Computed values

Task: estimate the ωB97X-D3(BJ) result for the gas-phase reaction Nb(CH3O)F4 + CH3OH → Nb(CH3O)2F3 + HF.
Answer: Nb-F distance (reacting bond in the first reactant) 1.89 Å, Nb-F Mayer bond order (reacting bond in the first reactant) 0.88, Hirshfeld charge on the Nb in the first reactant 1.10 e, H-O distance (reacting bond in the second reactant) 0.96 Å and H-O Mayer bond order (reacting bond in the second reactant) 0.98